DFT results

Cr1 Fe1 Pt2 [Pmmn] was studied in GGA-PBEsol (remark: doubtful), where its volume equals 13.3 Å³/atom.
tetragonal PtPdAgGa [P4mm] was studied in GGA-PBEsol, where its volume equals 15.0 Å³/atom.
Within HSE06+D3, rhombohedral SbN$_{9}$ [R-3] (at p = 0.5 GPa) is found to have a lattice constant a of 7.148 Å, a lattice constant c of 19.73 Å, a D$_{calc}$ of 2.829 g/cm³, an avg. NN distance r$_{NN}$ of 1.260 Å, a shortest Sb–neighbor distance in the first coordination shell of 2.143 Å and a longest Sb bond length in the first coordination shell of 2.143 Å.
monoclinic Ni$_{2}$AuAgSb$_{4}$ [P2/m] was studied in GGA-PBEsol, where its Debye characteristic temperature from elastic data equals 224.6 K.
Within GW (G0W0@r2SCAN), rhombohedral ordered MgGa$_{0.5}$Al$_{1.5}$O$_{4}$ [R3m] is found to have a calculated smallest valence-to-conduction band gap at the same k-point of 6.615 eV.
Within GGA-PBEsol, cubic CrMn$_{2}$Pd [Fm-3m] (remark: doubtful: the cell is unstable against strain in DFT) is found to have a C$_{11}$ of 74.07 GPa, a C$_{12}$ of 130.9 GPa and a C$_{44}$ of 82.31 GPa.
Within r²SCAN, monoclinic Sc$_{6}$Co$_{3}$AsP$_{2}$ [C2] (at p = 2.5 GPa) is found to have a lattice constant a of 8.363 Å, a b-axis lattice constant of 9.729 Å, a lattice constant c of 5.198 Å, a D$_{calc}$ of 4.928 g/cm³, an avg. NN distance r$_{NN}$ of 2.505 Å and a shortest Sc–neighbor distance in the first coordination shell of 2.621 Å.
Within GGA-PBEsol, cubic W$_{3}$Sn [Pm-3n] is found to have a bulk elastic modulus of 263 GPa.
Within SevenNet-l3i5 (machine-learned potential), tetragonal Mn$_{5}$FeCo$_{4}$ [P4/mmm] is found to have a C$_{11}$ of 170.2 GPa, a C$_{12}$ of 217.0 GPa, a C$_{13}$ of 165.9 GPa, a C$_{33}$ of 214.3 GPa and a C$_{44}$ of 170.1 GPa.
monoclinic C$_{4}$H$_{10}$N$_{12}$O$_{8}$ [C2/c] (at p = 6 GPa) was studied in SCAN+rVV10, where its calculated smallest valence-to-conduction band gap at the same k-point equals 3.419 eV.
Within PET-MAD-S 1.6 (machine-learned potential), LiAgScAlSe4 [Ama2] is found to have a volume of 25.6 Å³/atom.
Within PET-OMat-S (machine-learned potential), B2 HfRu [Pm-3m] is found to have a bulk elastic modulus of 195 GPa.
Within AK13, Mg2 Mn1 O6 W1 [P21/c] is found to have a largest atomic spin magnetic moment of 4.481 μ_B.
Within TPSS, trigonal ordered Ba$_{0.5}$Sr$_{0.5}$RuO$_{3}$ [P3m1] is found to have a density of states within about 0.2 eV of the Fermi energy of 0.699 states/eV per atom.
Within LDA, tetragonal Y$_{3}$Ru$_{2}$Au [P4/mmm] (remark: doubtful: it includes the strain energy of another functional's geometry) is found to have an enthalpy of formation of -0.52 eV per atom.
Within HSE06+D3, orthorhombic HfSe$_{3}$ (hafnium triselenide) [Cmcm] ((010) biaxial strain, ε = -1%) is found to have a volume of 23.7 Å³/atom.
Within HSE03, tetragonal ordered Hf$_{3}$Zr$_{0.5}$Ti$_{0.5}$N [P4/mmm] (ordered, space group P4/mmm, 33% unlike pairs) is found to have a density of states within about 0.4 eV of the Fermi energy of 0.760 states/eV per atom.
tetragonal AgInGa$_{5}$ [P4/mmm] ((110) biaxial strain, ε = -2.4%) was studied in r²SCAN, where its volume equals 19.6 Å³/atom.
Within r2SCAN+D3(BJ), monoclinic C$_{6}$H$_{6}$N$_{2}$OS$_{2}$ [P2$_{1}$] (at p = 2 GPa) is found to have a lowest zone-center optical phonon frequency (negative if imaginary) of 64.14 1/cm.
Within PBEsol+SOC, trigonal Hf$_{6}$Al$_{2}$O [P-3m1] (lattice parameters set to Ti$_{6}$Al$_{2}$O values) is found to have a density of states within about 0.2 eV of the Fermi energy of 0.841 states/eV per atom.
monoclinic C$_{4}$H$_{9}$Cl$_{2}$F$_{3}$O$_{3}$PSeSb [P2$_{1}$/c] was studied in r2SCAN+D3(BJ)-ATM, where its volume equals 14.1 Å³/atom.
orthorhombic RhAuCu$_{4}$ [Pmmm] was studied in r²SCAN, where its volume equals 13.0 Å³/atom.
rhombohedral HfSn$_{3}$S$_{7}$Se [R3m] (ε$_{biax}$ = -2.4% in the (0001) plane, all other strains zero) was studied in GGA-PBEsol, where its calculated smallest valence-to-conduction band gap at the same k-point equals 0.435 eV.
Within PET-OMat-S (machine-learned potential), FeCoPtNi [Pmmm] (-0.5% biaxial strain in the (001) plane) is found to have a volume of 12.3 Å³/atom.